DFT results

Q: What does r2SCAN give for Ru diffusion along the coincidence interface of Cu(111) with Ti(0001) (matched at 4:3 surface cells, rotated by 30°, Ti strained by -0.6% and -0.6%) (remark: this method missed its lab check; an idealized interface)?
A: The energy difference between substitutional Ru and the most stable state of Ru there is 0.00 eV.

Task: estimate the RPBE result for Ru migration along the coincidence-lattice interface of Cu(111) with Si-terminated 3C-SiC(111) (commensurate 13:9 interface supercell, rotated 13.9°, SiC strained -1.4%/-1.4%) (remark: the same calculation in r2SCAN missed its lab check; an idealized interface).
Answer: energy difference between substitutional Ru and the most stable state of Ru there 0.00 eV

Q: What does RPBE give for Ru diffusion along the Σ5 (001) twist grain boundary in fcc Rh (remark: the same calculation in r2SCAN missed its lab check)?
A: The energy difference between substitutional Ru and the most stable state of Ru there is 0.00 eV, the excess energy of the Ru_Rh–V_Rh defect complex over the most favorable Ru state there is 1.22 eV and the interstitial or interstitialcy Ru defect energy, with the most stable Ru state there as zero is 1.52 eV.

Task: estimate the PBEsol result for migration of Ru along a Σ3 [1-10](112) symmetric tilt grain boundary in fcc-Cu (remark: the same calculation in r2SCAN missed its lab check).
Answer: energy difference between substitutional Ru and the most stable state of Ru there 0.00 eV, excess energy of the Ru_Cu–V_Cu defect complex over the most favorable Ru state there 0.82 eV and interstitial or interstitialcy Ru defect energy, with the most stable Ru state there as zero 1.31 eV